Calculations on (O2)_i in amorphous In–Ga–Zn–O (In:Ga:Zn = 5:1:3) with HISS (remark: a learned potential made the glass; not checked against measurements, and a related check on crystals missed) yield a standard deviation over sites beside voids of the effective correlation energy U of 0.40 eV.